First-principles data

Task: estimate the r2SCAN with HSE06 band edges result for Mn on Hf's site in HfZr3O8 [P1].
Answer: (-/0) defect level above the top of the valence band 2.34 eV, (-/0) defect level below the bottom of the conduction band 3.20 eV, (2-/-) defect level above the top of the valence band 3.08 eV and (2-/-) defect level below the bottom of the conduction band 2.46 eV

Task: estimate the HSE06 result for a Si self-interstitial in monoclinic Cu2SiTe3 [No. 9].
Answer: (+/2+) defect level above the top of the valence band 0.04 eV, (+/2+) defect level below the bottom of the conduction band 0.84 eV, (0/+) defect level above the top of the valence band 0.27 eV, (0/+) defect level below the bottom of the conduction band 0.60 eV, (-/0) defect level above the top of the valence band 0.51 eV and (-/0) defect level below the bottom of the conduction band 0.36 eV

Q: What does r2SCAN give for Ge on Ga's site next to a vacancy of O in beta-Ga2O3 [C2/m]?
A: The (-/+) defect level above the top of the valence band is 3.29 eV.

Task: estimate the r2SCAN with HSE06 band edges result for C at an interstitial site in rutile titania [No. 136].
Answer: (3+/4+) defect level above the top of the valence band 3.11 eV and (3+/4+) defect level below the bottom of the conduction band 0.27 eV

Q: What does r2SCAN+rVV10 with HSE06 band edges give for an In self-interstitial in rhombohedral In2Zn3Se6 [No. 146] (remark: further charges may be stable)?
A: The (+/3+) defect level above the top of the valence band is 1.45 eV and the (+/3+) defect level below the bottom of the conduction band is 0.44 eV.

Q: What does DD-RSH-CAM give for antisite Pd on the Cu sublattice in orthorhombic PdCuBiSe3 [No. 19]?
A: The (0/+) defect level above the top of the valence band is 0.42 eV, the (0/+) defect level below the bottom of the conduction band is 0.62 eV, the (-/0) defect level above the top of the valence band is 0.57 eV and the (-/0) defect level below the bottom of the conduction band is 0.46 eV.

Q: What does r2SCAN with HSE06 band edges give for C on the O site in δ-strontium metasilicate (Wyckoff site 2i, x = 0.44, y = 0.69, z = 0.86)?
A: The (3+/4+) defect level above the top of the valence band is 0.57 eV.

Task: estimate the DD-RSH-CAM result for antisite In on the Cu sublattice in tetragonal InCu2BSe4 [No. 82] (Wyckoff site 2c, atomic coordinates 0, 0.5, 0.25) (remark: further charges may be stable).
Answer: (0/2+) defect level above the top of the valence band 1.29 eV, (0/2+) defect level below the bottom of the conduction band 0.83 eV, (2-/0) defect level above the top of the valence band 2.09 eV and (2-/0) defect level below the bottom of the conduction band 0.03 eV

Task: estimate the r2SCAN with HSE06 band edges result for Si on the N site in α-strontium carbodiimide [No. 62] (Wyckoff site 4c, atomic coordinates 0.42, 0.25, 0.32).
Answer: (-/0) defect level above the top of the valence band 2.55 eV and (-/0) defect level below the bottom of the conduction band 2.28 eV

Q: What does DD-RSH-CAM give for Te vacancy in Ca3SnTe4 [P4/mmm] (site 1d at 0.5 0.5 0.5)?
A: The (2-/-) defect level above the top of the valence band is 0.95 eV and the (2-/-) defect level below the bottom of the conduction band is 0.00 eV.

Task: estimate the DD-RSH-CAM result for H at an interstitial site in orthorhombic Ba3Sb2O [No. 55].
Answer: (0/+) defect level above the top of the valence band 0.96 eV and (0/+) defect level below the bottom of the conduction band 0.16 eV

Task: estimate the r2SCAN with HSE06 band edges result for Cr on the Mg site in orthorhombic ordered Mg0.25Zn0.75O [No. 31] (remark: further charges may be stable).
Answer: (2+/3+) defect level above the top of the valence band 0.03 eV and (2+/3+) defect level below the bottom of the conduction band 3.17 eV

Task: estimate the r2SCAN with HSE06 band edges result for vanadium on the Al site in hexagonal BaAl(BO3)F2 (barium aluminum borate difluoride) [No. 190].
Answer: (2-/-) defect level above the top of the valence band 8.08 eV and (2-/-) defect level below the bottom of the conduction band 0.23 eV

Q: What does DD-RSH-CAM give for P on Si's site in CdSiSb2 [I-42d] (remark: further charges may be stable)?
A: The (-/+) defect level above the top of the valence band is 0.69 eV and the (-/+) defect level below the bottom of the conduction band is 0.26 eV.

Q: What does DD-RSH-CAM give for Li on the Ca site in rock salt calcia [No. 225] (remark: further charges may be stable)?
A: The (0/+) defect level above the top of the valence band is 1.49 eV and the (0/+) defect level below the bottom of the conduction band is 5.58 eV.

Task: estimate the DD-RSH-CAM result for S on the P site in hexagonal In2CaP2 [No. 194] (remark: further charges may be stable).
Answer: (-/+) defect level above the top of the valence band 0.99 eV and (-/+) defect level below the bottom of the conduction band 0.19 eV